crystal, space group, theory, calculated Eg^dir [eV], calculated band gap with SOC [eV]
SrBOF3, P21/c, HSE06 hybrid DFT, 9.06, 8.90